Simulation summary

clean Si(001)-2×1, with its top two layers of Ge, reaction SiH2Cl2(g) → SiH2Cl* + Cl* (dissociative adsorption; the two halves go to facing atoms of two dimer rows) at whichever two nearby dimer atoms give the lowest path (bare Ge and bare Ge), 2.36 nm² cell
functional: r²SCAN+rVV10
interatomic distance of the newly created Si-Ge bond in the reaction product: 2.37 Å
interatomic distance of the newly created Cl-Ge bond in the reaction product: 2.24 Å

H-terminated Ge(110), reaction Si3H8(g) + H* → Si2H5* + SiH4(g) (exchange with a surface group; the molecule's Si atom gives one of its own H atoms to the leaving group, and takes the surface's) at a surface Ge atom, lateral cell area of 1.36 nm²
functional: r²SCAN+rVV10
interatomic distance of the newly created Si-Ge bond in the reaction product: 2.39 Å
interatomic distance of the newly created Si-H bond in the reaction product: 1.49 Å

adsorbate-free Si0.75Ge0.25(001)-(2×1) with its in-plane lattice constrained to that of Si (−1.0%), reaction Si2H6(g) → Si2H5* + H* (dissociative adsorption) at the two atoms of one dimer (bare Ge and bare Ge), lateral cell area of 2.36 nm²
functional: r²SCAN+rVV10
remark: one random arrangement of the alloy
interatomic distance of the newly created Si-Ge bond in the reaction product: 2.38 Å
interatomic distance of the newly created H-Ge bond in the reaction product: 1.54 Å